Computed values

## coloradoite (HgTe), -1.5% (001) biaxial strain
Stillinger-Weber (force field) results
total energy per atom referenced to zero strain: 2.339 meV/atom
mean in-plane stress σ∥ (positive = tensile): -0.748 GPa

## ScAlN2 (P3m1, No. 156), -1.5% [11-20] uniaxial strain
r²SCAN results
total energy per atom referenced to zero strain: 1.848 meV/atom
axial stress under uniaxial loading (tensile positive): -2.998 GPa

## Sc2AlN3 (I4/mmm, No. 139), +2.25% [001] uniaxial strain
PET-MAD-S 1.6 (machine-learned potential) results
total energy per atom referenced to zero strain: 5.154 meV/atom
axial stress under uniaxial loading (tensile positive): 6.736 GPa

## LiCdInSe3 (Cm, No. 8), +2.4% biaxial strain in (001), no Poisson relaxation
LDA results
total energy per atom referenced to zero strain: 7.947 meV/atom
mean in-plane stress σ∥ (positive = tensile): 2.047 GPa

## Sr2AuBiO6 (C2/m, No. 12), +0.8% (010) biaxial strain
PBEsol results
total energy per atom referenced to zero strain: 0.854 meV/atom
mean in-plane stress σ∥ (positive = tensile): 1.134 GPa

## RbAsS2 (Cc), -1% biaxial strain in the (010) plane
r²SCAN results
total energy per atom referenced to zero strain: 0.864 meV/atom
mean in-plane stress σ∥ (positive = tensile): -0.441 GPa

## CaY2SnO6 (R3, No. 146), +1.5% (10-10) biaxial strain
LDA results
total energy per atom referenced to zero strain: 3.909 meV/atom
mean in-plane stress σ∥ (positive = tensile): 3.077 GPa

## LiRhS2 (P-3m1, No. 164), +1.5% shear, axes [0001] and [1-100]
PET-MAD-S 1.6+D3(BJ) (machine-learned potential) results
total energy per atom referenced to zero strain: 0.382 meV/atom
stress in shear: 0.518 GPa

## delafossite AgGaO2 (R-3m, No. 166), -2% [0001] uniaxial strain
r2SCAN+D4 results
total energy per atom referenced to zero strain: 6.896 meV/atom
axial stress under uniaxial loading (tensile positive): -8.918 GPa

## BaCuAlSi2 (I-4m2, No. 119), +1.6% [001] uniaxial strain
SevenNet-l3i5 (machine-learned potential) results
total energy per atom referenced to zero strain: 0.947 meV/atom
axial stress under uniaxial loading (tensile positive): 0.945 GPa

## M-YTaO4, uniaxial ε_[100] = +3%, ε⊥ = 0
r²SCAN results
total energy per atom referenced to zero strain: 8.846 meV/atom
axial stress under uniaxial loading (tensile positive): 7.250 GPa

## Ti4Ta4SiGe3 (Amm2), +2.4% biaxial strain in the (100) plane
MACE-MPA-0 (machine-learned potential) results
total energy per atom referenced to zero strain: 20.72 meV/atom
mean in-plane stress σ∥ (positive = tensile): 7.696 GPa

## YSc2AlN4 (R-3m, No. 166), +1.6% (10-10) biaxial strain
PET-OMat-S (machine-learned potential) results
total energy per atom referenced to zero strain: 6.734 meV/atom
mean in-plane stress σ∥ (positive = tensile): 5.647 GPa

## CaO (P63/mmc, No. 194), +1.5% biaxial strain in (0001), no Poisson relaxation
PET-MAD-S 1.6 (machine-learned potential) results
total energy per atom referenced to zero strain: 5.166 meV/atom
mean in-plane stress σ∥ (positive = tensile): 3.913 GPa

## Bi2ScAlO6 (R3, No. 146), +1.5% (0001) biaxial strain
PBEsol results
total energy per atom referenced to zero strain: 5.587 meV/atom
mean in-plane stress σ∥ (positive = tensile): 4.776 GPa

## Ag (Fm-3m, No. 225), -1.5% (111) biaxial strain
PET-MAD-S 1.6 (machine-learned potential) results
total energy per atom referenced to zero strain: 3.997 meV/atom
mean in-plane stress σ∥ (positive = tensile): -2.522 GPa